{"compound": "gas-phase reaction CH3CH2SH + cyclo[NHSiH2NHSiH2] → CH3CH2SSiH2NHSiH2NH2", "system": "second reactant: a molecular model of a silazane ring of two Si; surface modeled: silicon nitride", "method": "ωB97X-D3(BJ)", "length of the reacting H–S bond in the first reactant [Å]": 1.34, "Mayer bond index for the H-S bond that reacts in the first reactant": 0.97}
{"compound": "product-complex minimum on the gas-phase potential energy surface for CH3CH2SH + Si(OCH3)(OSiH3)3 → Si(OH)(OSiH3)3 + CH3CH2SCH3", "system": "singlet; second reactant: a molecular model of a methoxy group; surface modeled: silica", "method": "ωB97X-D3(BJ)", "interatomic distance R(H-S) for the bond cleaved during the reaction [Å]": 2.25, "MBO of the H–S bond that breaks in the reaction": 0.14, "interatomic distance R(C-O) for the bond cleaved during the reaction [Å]": 3.71, "MBO of the C–O bond that breaks in the reaction": 0.00, "r_H–O (bond formed during the reaction) [Å]": 0.98, "hydrogen-oxygen bond order from Mayer analysis for the bond that the reaction forms": 0.86}
{"compound": "transition state (TS) of CH3CH2SH(g) + Si(NH2)4(g) → NH3(g) + Si(NH2)3(SCH2CH3)(g)", "system": "singlet path; second reactant: a molecular model of an amino group; surface modeled: silicon nitride", "method": "ωB97X-D3(BJ)", "length of the H-S bond being cleaved [Å]": 2.01, "Mayer bond order of the scissile hydrogen–sulfur bond": 0.32, "length of the Si-N bond being cleaved [Å]": 1.88, "Mayer bond order of the scissile silicon–nitrogen bond": 0.77, "forming H–N bond length [Å]": 1.08, "Mayer bond order of the incipient H···N bond": 0.77}
{"compound": "the reactant complex of the gas-phase reaction CH3CH2SH + Si(OH)3(Si(OH)3) → SiH(OH)3 + Si(OH)3(SCH2CH3)", "system": "singlet; second reactant: a molecular model of an oxygen vacancy, which is an Si-Si bond; surface modeled: silica", "method": "ωB97X-D3(BJ)", "interatomic distance R(H-S) for the bond cleaved during the reaction [Å]": 1.34, "MBO of the H–S bond that breaks in the reaction": 0.96, "Si–Si distance (breaking bond) [Å]": 2.32, "Mayer bond order of the silicon–silicon bond that breaks during the reaction": 0.88, "r_H–Si (bond formed during the reaction) [Å]": 3.29, "hydrogen-silicon bond order from Mayer analysis for the bond that the reaction forms": 0.00}